When a freestanding (011)-oriented Hf0.5Zr0.5O2 thin film 8 cation layers thick, cut from the ferroelectric orthorhombic Pca2_1 phase (P ∥ c, alternating Hf/Zr planes, unpassivated) is calculated with r2SCAN+rVV10 (remark: this method missed its lab check; it may have no barrier to the lower form; only metastable), the expansion (+) or contraction (−) of the 1–2 cation layer spacing relative to bulk (numbering starts at the face the polarization points toward) is -24.8 %, the expansion (+) or contraction (−) of the 2–3 cation layer spacing relative to bulk (numbering starts at the face the polarization points toward) is 14.3 %, the expansion (+) or contraction (−) of the 3–4 cation layer spacing relative to bulk (numbering starts at the face the polarization points toward) is -5.0 %, the expansion (+) or contraction (−) of the 4–5 cation layer spacing relative to bulk (numbering starts at the face the polarization points toward) is 14.9 %, the expansion (+) or contraction (−) of the 5–6 cation layer spacing relative to bulk (numbering starts at the face the polarization points toward) is -16.7 % and the expansion (+) or contraction (−) of the 6–7 cation layer spacing relative to bulk (numbering starts at the face the polarization points toward) is 15.6 %.

When a freestanding (101)-oriented ZrO2 thin film 8 cation layers thick, cut from the ferroelectric orthorhombic Pca2_1 phase (polar axis along c, 3 O replaced by NH on each surface per 37 Å² cell) is calculated with r2SCAN+rVV10 (remark: not checked against measurements; it may have no barrier to the lower form; only metastable), the expansion (+) or contraction (−) of the 1–2 cation layer spacing relative to bulk (numbering starts at the face the polarization points toward) is -16.6 %, the expansion (+) or contraction (−) of the 2–3 cation layer spacing relative to bulk (numbering starts at the face the polarization points toward) is 4.3 %, the expansion (+) or contraction (−) of the 3–4 cation layer spacing relative to bulk (numbering starts at the face the polarization points toward) is 3.9 %, the expansion (+) or contraction (−) of the 4–5 cation layer spacing relative to bulk (numbering starts at the face the polarization points toward) is 0.3 %, the expansion (+) or contraction (−) of the 5–6 cation layer spacing relative to bulk (numbering starts at the face the polarization points toward) is 1.5 % and the expansion (+) or contraction (−) of the 6–7 cation layer spacing relative to bulk (numbering starts at the face the polarization points toward) is 5.8 %.

We ran r2SCAN+rVV10 on a free-standing (01-11) film of 6 cation layers cut from hexagonal (P-3m1) La2O3 (indexed on a 3.9 × 3.9 × 6.1 Å cell, 2×1 cell, with 1 × (3 O replaced by 2 N) on each face per 55 Å² cell) (remark: not checked against measurements) and found that its cation layer 1–2 spacing change vs. bulk (layer 1 at surface, avg. of both sides) is -3.1 %, its cation layer 2–3 spacing change vs. bulk (layer 1 at surface, avg. of both sides) is 2.0 % and its cation layer 3–4 spacing change vs. bulk (layer 1 at surface, avg. of both sides) is -0.5 %.